Calculated properties

Q: What does r2SCAN+SOC give for a (001) slab of PdBiAs (#198) (9.5 Å thick film)?
A: The E_vac − EF is 4.5 eV.

Q: What does r²SCAN give for a (100) slab of Ti3GaAl2 (#12) (12.6 Å thick film)?
A: The E_vac − EF is 4.0 eV.

Q: What does r2SCAN+D3(BJ) give for a (100) slab of MgSc2Au2 (#127) (15.3 Å thick film)?
A: The E_vac − EF is 3.5 eV.

Task: estimate the optB88-vdW result for a (100) slab of SrPdAl3 (#107) (10.8 Å thick film).
Answer: E_vac − EF 3.9 eV

Q: What does LDA give for a (110) slab of AgZn2Ga (#123) (7.2 Å thick film)?
A: The E_vac − EF is 4.6 eV.

Q: What does vdW-DF-cx give for a two-dimensional (2D) nanosheet of ScHfTe4 (#10) (3 monolayers)?
A: The E_vac − EF is 5.6 eV.

Q: What does GGA-PBEsol give for a (110) slab of TaNbWMo (#99) (9.0 Å thick film)?
A: The E_vac − EF is 4.7 eV.

Task: estimate the HISS result for a (110) slab of EuHg (#221) (10.7 Å thick film).
Answer: E_vac − EF 3.0 eV

Q: What does GGA-PBEsol give for a (001) slab of Ru4Ir4Ni (#139) (7.5 Å thick film)?
A: The E_vac − EF is 5.3 eV.

Q: What does r²SCAN give for a (110)-oriented film of Ba3Ga2 (approximately 12 Å thick, with Sr on the outermost Ba sites)?
A: The E_vac − EF is 2.4 eV.

Q: What does GGA-PBEsol give for a (11-20) slab of Hf3ZrN3 (#160) (8.0 Å thick film)?
A: The E_vac − EF is 3.5 eV.

Task: estimate the r²SCAN result for a (100) slab of IrPdZnSn (#119) (10.3 Å thick film).
Answer: E_vac − EF 4.6 eV

Task: estimate the HISS+SOC result for a (10-10)-oriented film of Pd6Sn2Si (around 12 Å in thickness, indices relative to the ordered structure's axes, outermost Pd exchanged for Ni).
Answer: E_vac − EF 4.7 eV

Q: What does HSE12s give for a (010) slab of Ca3Zn2Si4 (#12) (4.1 Å thick film)?
A: The E_vac − EF is 3.7 eV.

Q: What does GGA-PBEsol give for a (100) slab of Pd2Cu2InSn (#107) (7.5 Å thick film)?
A: The E_vac − EF is 4.6 eV.

Q: What does r²SCAN give for a (101) slab of VSn (#139) (12.4 Å thick film)?
A: The E_vac − EF is 3.8 eV.